Q: What does LAK give for CdO₂Zn (P3m1) (remark: doubtful: it includes the strain energy of another functional's geometry)?
A: The energy relative to the Pmc21 phase is 44.80 meV/atom.